First-principles data

crystal, symmetry, system, functional, E_vac − E_F [eV]
(110) Ge3C2 surface, "Imm2, #44", 4.9 Å thin film, DFT (r2SCAN), 4.67
(110) YHf4Ru5 surface, "P4/mmm, #123", 6.9 Å thin film, DFT (LDA), 4.15
(100) Hf2PdSi2 surface, "C2/m, #12", 13.4 Å thin film, hybrid DFT (HSE06), 4.09
(100) SrAgAl2Si surface, "Imm2, #44", 4.2 Å thin film, DFT-PBEsol, 3.52
PdTe (palladium monotelluride), "R3m, #160", "(11-20) facet, 22.1 Å thin film", r2SCAN+rVV10, 4.96
Y4ScSb5, -, "(100) film, about 14 Å thick ({310} on the underlying cubic axes)", N12, 3.79
Y4RuCu3, -, "film, in (110) orientation,, ~7 Å thick, outermost Cu replaced by Ni", DFT (r2SCAN), 3.38
YPdNiIn, -, "film, in (110) orientation,, ~9 Å thick, outermost In replaced by Sn", DFT-PBEsol, 3.37